Calculated properties

- zincblende gallium monoarsenide, Na_Ga, charge state -2: DFT-r2SCAN (remark: such values missed their lab check; one k-point can split like atoms by about 0.3 eV) initial-state chemical shift of the As 3d binding energy with respect to the defect-free host, averaged over 4 atoms located 2.6 Å from the center of the defect -1.30 eV